DFT results

Formula; System; Theory; Remark; Result
amorphous In-Zn oxide (In:Zn = 1:3); "O atom (bonded to 2 In and 2 Zn; 2.61 Å from the defect) at an O vacancy holding one H (charge -1; as H on metal; the missing O was bonded to 1 In and 3 Zn; nearest metals Zn at 1.3 Å, In at 2.0 Å, Zn at 2.1 Å, Zn at 2.3 Å and Zn at 3.1 Å)"; LAK on r2SCAN geometries; "such values missed their lab check; a learned potential made the glass; it may ionize in a larger cell; metals trap two of the electrons, and in HSE06 such forms are almost never as stable as charge +1"; C_Q (e²qQ/h) of ¹⁷O -2.33 MHz
amorphous In-Ga-O with In:Ga = 1:5; "O atom (bonded to 3 Ga; 3.29 Å from the defect) at an O vacancy holding two H (charge +2; as one H on metal and a hydroxyl; the missing O was bonded to 3 Ga; nearest metals Ga at 1.9 Å, Ga at 1.9 Å, Ga at 3.1 Å, Ga at 3.8 Å and Ga at 3.9 Å)"; HSE06 on r2SCAN geometries; "such values missed their lab check; a learned potential made the glass"; C_Q (e²qQ/h) of ¹⁷O 5.30 MHz
amorphous Ga-Zn-O with Ga:Zn = 5:1; O atom (bonded to 3 Ga at 1.87 to 1.94 Å), non-defective cell, melt-quench realization 8; r²SCAN; "such values missed their lab check; a learned potential made the glass"; "C_Q (e²qQ/h) of ¹⁷O 7.09 MHz; asymmetry parameter η of the electric field gradient tensor 0.13"
amorphous oxide with a metal composition of In:Ga:Zn = 10:1:1; O atom (bonded to 3 In and 1 Zn at 2.09 to 2.33 Å), non-defective cell, melt-quench realization 5; r²SCAN; "such values missed their lab check; a learned potential made the glass"; "C_Q (e²qQ/h) of ¹⁷O -4.46 MHz; asymmetry parameter η of the electric field gradient tensor 0.22"
amorphous In-Zn oxide (In:Zn = 5:1); "O atom (bonded to 4 In; 3.42 Å from the defect) at interstitial H (charge -1; as a hydroxyl; nearest metals In at 2.6 Å, In at 3.0 Å, In at 3.0 Å, In at 3.3 Å and In at 3.3 Å)"; HSE06 on r2SCAN geometries; "such values missed their lab check; a learned potential made the glass; the structure isn't a minimum in HSE06; it may ionize in a larger cell; metals trap two of the electrons, and in HSE06 such forms are almost never as stable as charge +1; includes a lasting rearrangement of the glass; the sign means little, as η is near 1"; C_Q (e²qQ/h) of ¹⁷O 1.85 MHz
amorphous oxide with a metal composition of In:Ga:Zn = 1:3:6; O atom (bonded to 1 In, 1 Ga and 1 Zn at 1.81 to 2.11 Å), non-defective cell, melt-quench realization 6; r²SCAN; "such values missed their lab check; a learned potential made the glass"; "C_Q (e²qQ/h) of ¹⁷O 4.50 MHz; asymmetry parameter η of the electric field gradient tensor 0.77"
amorphous oxide with a metal composition of In:Ga:Zn = 2:3:1; O atom (bonded to 2 In, 1 Ga and 1 Zn at 1.93 to 2.19 Å), non-defective cell, melt-quench realization 3; r²SCAN; "such values missed their lab check; a learned potential made the glass"; "C_Q (e²qQ/h) of ¹⁷O -2.62 MHz; asymmetry parameter η of the electric field gradient tensor 0.77"
amorphous In-Zn-O with In:Zn = 1:2; "O atom (bonded to 2 In and 2 Zn; 2.80 Å from the defect) at an O vacancy holding one H (charge +1; as H on metal; the missing O was bonded to 3 In and 2 Zn; nearest metals Zn at 1.9 Å, In at 2.1 Å, In at 2.5 Å, In at 2.7 Å and Zn at 2.7 Å)"; HSE06 on r2SCAN geometries; "such values missed their lab check; a learned potential made the glass"; C_Q (e²qQ/h) of ¹⁷O -2.20 MHz
Ga₂O₃ (amorphous); "O atom (bonded to 3 Ga; 3.06 Å from the defect) at interstitial H (charge -1; as a hydroxyl; nearest metals Ga at 2.4 Å, Ga at 2.4 Å, Ga at 2.6 Å, Ga at 2.6 Å and Ga at 2.6 Å)"; r²SCAN; "such values missed their lab check; a learned potential made the glass; metals trap two of the electrons; includes a lasting rearrangement of the glass"; "C_Q (e²qQ/h) of ¹⁷O 6.04 MHz; asymmetry parameter η of the electric field gradient tensor 0.41"
amorphous Ga-Zn oxide (Ga:Zn = 1:2); "O atom (bonded to 4 Zn; 3.63 Å from the defect) at an O vacancy (charge +2; the missing O was bonded to 1 Ga and 3 Zn; nearest metals Zn at 2.5 Å, Zn at 2.7 Å, Zn at 2.8 Å, Zn at 2.9 Å and Ga at 3.0 Å)"; LAK on r2SCAN geometries; "such values missed their lab check; a learned potential made the glass; includes a lasting rearrangement of the glass"; C_Q (e²qQ/h) of ¹⁷O 1.54 MHz
amorphous In-Ga-Zn oxide (In:Ga:Zn = 1:2:1); O atom (bonded to 1 In, 1 Ga and 1 Zn at 1.84 to 2.06 Å), defect-free, quenched sample 8; HSE06 on r2SCAN geometries; "such values missed their lab check; a learned potential made the glass"; C_Q (e²qQ/h) of ¹⁷O 5.49 MHz
amorphous oxide with a metal composition of In:Ga:Zn = 1:4:1; O atom (bonded to 2 Ga and 1 Zn at 1.82 to 1.94 Å), non-defective cell, melt-quench realization 7; HSE06 on r2SCAN geometries; "such values missed their lab check; a learned potential made the glass"; C_Q (e²qQ/h) of ¹⁷O 5.86 MHz
amorphous In-Zn-O with In:Zn = 1:1; "O atom (bonded to 4 In and 1 Zn; to 3 In and 1 Zn without the defect; 2.96 Å from the defect) at an O vacancy holding one H (charge -1; as H on metal; the missing O was bonded to 3 In; nearest metals In at 2.1 Å, In at 2.2 Å, In at 2.3 Å, Zn at 3.1 Å and Zn at 3.2 Å)"; LAK on r2SCAN geometries; "such values missed their lab check; a learned potential made the glass; it may ionize in a larger cell; metals trap two of the electrons, and in HSE06 such forms are almost never as stable as charge +1"; C_Q (e²qQ/h) of ¹⁷O -1.51 MHz
amorphous oxide with a metal composition of In:Ga:Zn = 2:1:3; "O atom (bonded to 2 In and 2 Zn; 3.62 Å from the defect) at an O vacancy (charge 0; the missing O was bonded to 2 In and 1 Zn; nearest metals In at 1.7 Å, In at 2.2 Å, Zn at 2.4 Å, In at 3.0 Å and In at 3.1 Å)"; HSE06 on r2SCAN geometries; "such values missed their lab check; a learned potential made the glass"; C_Q (e²qQ/h) of ¹⁷O 3.11 MHz
amorphous oxide with a metal composition of In:Ga:Zn = 3:1:1; "O atom (bonded to 2 In and 1 Zn; 3.92 Å from the defect) at an O vacancy with one H 3.9 Å away (charge -1; as H on metal; the missing O was bonded to 2 In and 1 Zn; the metals nearest to the vacant site are Ga at 1.1 Å, Zn at 1.8 Å, Zn at 2.0 Å, In at 3.3 Å and Zn at 3.4 Å)"; r²SCAN; "such values missed their lab check; a learned potential made the glass; it may ionize in a larger cell; metals trap two of the electrons, and in HSE06 such forms are almost never as stable as charge +1"; "C_Q (e²qQ/h) of ¹⁷O 4.81 MHz; asymmetry parameter η of the electric field gradient tensor 0.47"
amorphous In-Ga-O with In:Ga = 1:2; "O atom (bonded to 4 Ga; 3.25 Å from the defect) at an O vacancy holding one H (charge +1; as H on metal; the missing O was bonded to 1 In and 2 Ga; nearest metals Ga at 1.9 Å, In at 2.2 Å, Ga at 2.3 Å, Ga at 3.1 Å and Ga at 3.7 Å)"; LAK on r2SCAN geometries; "such values missed their lab check; a learned potential made the glass"; C_Q (e²qQ/h) of ¹⁷O 2.71 MHz
amorphous oxide with a metal composition of In:Ga:Zn = 1:1:4; "O atom (bonded to 1 Ga and 3 Zn; 3.33 Å from the defect) at an O vacancy with one H 4.2 Å away (charge -1; as H on metal; the missing O was bonded to 4 Zn; the metals nearest to the vacant site are Zn at 1.5 Å, Zn at 1.7 Å, In at 2.1 Å, Zn at 2.7 Å and Zn at 3.3 Å)"; LAK on r2SCAN geometries; "such values missed their lab check; a learned potential made the glass; it may ionize in a larger cell; metals trap two of the electrons, and in HSE06 such forms are almost never as stable as charge +1"; C_Q (e²qQ/h) of ¹⁷O 2.71 MHz
amorphous oxide with a metal composition of In:Ga:Zn = 1:1:2; "O atom (bonded to 1 In, 1 Ga and 1 Zn; 2.91 Å from the defect) at interstitial H (charge -1; as H on metal; nearest metals Zn at 1.7 Å, In at 2.0 Å, In at 2.8 Å, Zn at 3.1 Å and Ga at 3.4 Å)"; r²SCAN; "such values missed their lab check; a learned potential made the glass; usually not the lowest form at this charge"; "C_Q (e²qQ/h) of ¹⁷O 4.46 MHz; asymmetry parameter η of the electric field gradient tensor 0.39"
amorphous Ga-Zn-O with Ga:Zn = 1:5; "O atom (bonded to 4 Zn; 3.77 Å from the defect) at interstitial H (charge -1; as a hydroxyl; nearest metals Zn at 2.4 Å, Ga at 2.4 Å, Zn at 2.5 Å, Zn at 2.7 Å and Zn at 2.7 Å)"; LAK on r2SCAN geometries; "such values missed their lab check; a learned potential made the glass; metals trap two of the electrons, and in HSE06 such forms are almost never as stable as charge +1; includes a lasting rearrangement of the glass"; C_Q (e²qQ/h) of ¹⁷O 2.14 MHz
amorphous oxide with a metal composition of In:Ga:Zn = 5:1:6; "O atom (bonded to 1 In and 3 Zn; to 2 In and 2 Zn without the defect; 3.14 Å from the defect) at an O vacancy with one H 2.5 Å away (charge -1; as H on metal; the missing O was bonded to 2 In and 2 Zn; the metals nearest to the vacant site are In at 1.6 Å, In at 1.9 Å, In at 2.5 Å, Zn at 2.5 Å and Zn at 2.8 Å)"; HSE06 on r2SCAN geometries; "such values missed their lab check; a learned potential made the glass; it may ionize in a larger cell; metals trap two of the electrons, and in HSE06 such forms are almost never as stable as charge +1; includes a lasting rearrangement of the glass"; C_Q (e²qQ/h) of ¹⁷O -1.81 MHz
non-crystalline InGaZnO₄ formed by cooling at 270 kelvin per picosecond; "O atom (bonded to 3 In and 1 Zn; 2.60 Å from the defect) at an O vacancy with one H 4.0 Å away (charge +1; as H on metal; the missing O was bonded to 1 In and 2 Zn; the metals nearest to the vacant site are Zn at 1.8 Å, In at 2.2 Å, Zn at 2.3 Å, In at 2.8 Å and Ga at 3.1 Å)"; HSE06 on r2SCAN geometries; "such values missed their lab check; a learned potential made the glass; includes a lasting rearrangement of the glass"; C_Q (e²qQ/h) of ¹⁷O 1.93 MHz
amorphous In-Zn oxide (In:Zn = 2:1); "O atom (bonded to 3 In; 2.74 Å from the defect) at an O vacancy with one H 2.5 Å away (charge -1; as H on metal; the missing O was bonded to 4 In; the metals nearest to the vacant site are In at 1.6 Å, In at 1.9 Å, In at 2.4 Å, In at 2.6 Å and Zn at 3.6 Å)"; HSE06 on r2SCAN geometries; "such values missed their lab check; a learned potential made the glass; it may ionize in a larger cell; metals trap two of the electrons, and in HSE06 such forms are almost never as stable as charge +1; the sign means little, as η is near 1"; C_Q (e²qQ/h) of ¹⁷O -4.16 MHz
amorphous oxide with a metal composition of In:Ga:Zn = 3:2:1; "O atom (bonded to 3 In and 1 Ga; to 2 In and 1 Ga without the defect; 3.89 Å from the defect) at an O vacancy (charge +2; the missing O was bonded to 1 In and 2 Ga; nearest metals Ga at 1.9 Å, Ga at 2.1 Å, In at 2.1 Å, In at 3.3 Å and Ga at 3.5 Å)"; r²SCAN; "such values missed their lab check; a learned potential made the glass; includes a lasting rearrangement of the glass"; "C_Q (e²qQ/h) of ¹⁷O 4.28 MHz; asymmetry parameter η of the electric field gradient tensor 0.85"
amorphous Ga-Zn-O with Ga:Zn = 2:1; O atom (bonded to 2 Ga and 1 Zn at 1.82 to 1.88 Å), non-defective cell, melt-quench realization 7; HSE06 on r2SCAN geometries; "such values missed their lab check; a learned potential made the glass"; C_Q (e²qQ/h) of ¹⁷O 4.74 MHz
amorphous In-Ga-O with In:Ga = 2:1; O atom (bonded to 3 In at 2.04 to 2.10 Å), non-defective cell, melt-quench realization 8; r²SCAN; "such values missed their lab check; a learned potential made the glass"; "C_Q (e²qQ/h) of ¹⁷O 4.42 MHz; asymmetry parameter η of the electric field gradient tensor 0.33"
amorphous In-Ga-O with In:Ga = 1:1; "O atom (neighbours In at 2.04 Å (which has 6 O), In at 2.08 Å (7 O), In at 2.10 Å (3 O); 2.97 Å from the defect) at an O vacancy with one H 2.5 Å away (charge -1; as H on metal; the missing O was bonded to 3 In; the metals nearest to the vacant site are In at 1.6 Å, In at 1.9 Å, In at 2.2 Å, Ga at 3.2 Å and In at 3.5 Å)"; r²SCAN; "such values missed their lab check; a learned potential made the glass; metals trap two of the electrons, and in HSE06 such forms are almost never as stable as charge +1"; "C_Q (e²qQ/h) of ¹⁷O 4.24 MHz; asymmetry parameter η of the electric field gradient tensor 0.35"
amorphous oxide with a metal composition of In:Ga:Zn = 2:1:2; "O atom (bonded to 2 In and 2 Zn; 3.07 Å from the defect) at an O vacancy holding one H (charge -1; as H on metal; the missing O was bonded to 1 Ga and 3 Zn; nearest metals Zn at 1.7 Å, Ga at 2.1 Å, Zn at 2.5 Å, Zn at 2.8 Å and In at 2.8 Å)"; LAK on r2SCAN geometries; "such values missed their lab check; a learned potential made the glass; it may ionize in a larger cell; metals trap two of the electrons, and in HSE06 such forms are almost never as stable as charge +1"; C_Q (e²qQ/h) of ¹⁷O 3.45 MHz
amorphous In-Ga-O with In:Ga = 3:1; O atom (bonded to 2 In and 1 Ga at 1.82 to 2.17 Å) (the higher in coupling of 2 such), non-defective cell, melt-quench realization 6; r²SCAN; "such values missed their lab check; a learned potential made the glass"; "C_Q (e²qQ/h) of ¹⁷O 6.24 MHz; asymmetry parameter η of the electric field gradient tensor 0.03"
amorphous oxide with a metal composition of In:Ga:Zn = 4:1:1; "O atom (bonded to 2 In and 1 Zn; to 3 In and 1 Zn without the defect; 1.77 Å from the defect) at interstitial H (charge +1; as a hydroxyl; nearest metals Ga at 2.7 Å, In at 2.7 Å, In at 2.8 Å, In at 2.9 Å and In at 3.0 Å)"; HSE06 on r2SCAN geometries; "such values missed their lab check; a learned potential made the glass; includes a lasting rearrangement of the glass"; C_Q (e²qQ/h) of ¹⁷O 3.12 MHz